crystal  symmetry  system  theory  volume per atom [Å^3/atom]
PdCo3  P4/mmm  -  PW91  12.1
monoclinic AlInY6N8  C2/m, no. 12  -0.75% uniaxial deformation along [100]  PET-OMAD-S (machine-learned potential)  13.2